Calculated properties

At the GGA-PBEsol level, the (110) surface of zinc-blende SnC [F-43m] (7.1 Å film, hydrogen-capped) shows a calculated band gap of 2.09 eV.
According to r²SCAN, neutral antisite As on the Nb sublattice (As_{Nb}) in niobium diarsenide [I4/mmm] (supercell size: 27 atoms) has a density of states within about 0.4 eV of the Fermi level of 0.408 states/eV per atom.
According to PET-MAD-S 1.6 (machine-learned potential), the (10-10) face of Hf1 Mo1 P1 [P-62m] (12.0 Å thick layer) has a surface energy of 2.36 J/m².
According to DFT-LDA, a neutral C vacancy (site 1 of 5) in SnSi4C5 [R3m] (40-atom cell) has a mean outward shift of the defect site's first shell of neighbours of 0.014 Å and a largest shift of a host atom of 0.158 Å.